Within PET-OMAD-S (machine-learned potential), Ti2MoGa (P4/mmm, No. 123) is found to have a bulk elastic modulus of 140 GPa. Within PBEsol, Ta2P (P-62m, No. 189) (remark: without LO-TO splitting) is found to have a highest optical phonon frequency at Γ of 467 cm^-1. chalcopyrite lithium indium telluride ((110) in-plane biaxial strain of +0.8%) was studied in PBEsol, where its strain energy equals 0.571 meV per atom and its ⟨σ_∥⟩ (tension positive) equals 0.354 GPa. Within HSE06, NbZr2C (Cmcm, No. 63) is found to have a lowest ω_opt(Γ) (< 0 if imaginary) of 82.64 cm^-1. BSi2As (I-42d) was studied in MACE-MPA-0 (machine-learned potential), where its Voigt–Reuss–Hill shear modulus equals 43.44 GPa, its Hill-averaged Young's modulus equals 110.1 GPa, its C11 equals 114.0 GPa, its C12 equals 55.27 GPa, its C13 equals 60.94 GPa and its C33 equals 127.8 GPa. Within r2SCAN, Ta3W5 (I-4m2) is found to have a volumetric mass density of 18.36 g/cm^3, a nearest-neighbor distance averaged over all atoms of 2.765 angstrom, an a-axis length of 4.536 angstrom, a length of lattice vector c of 12.85 angstrom and a mean distance between the tantalum site and the 8 closest atoms of 2.783 angstrom. BaHf2As2 (I4/mmm) was studied in LDA, where its volume equals 24.2 Å³/atom. Within r2SCAN+rVV10, MgCdCuInSe4 (Cm, No. 8) is found to have a volume of 25.7 Å³/atom.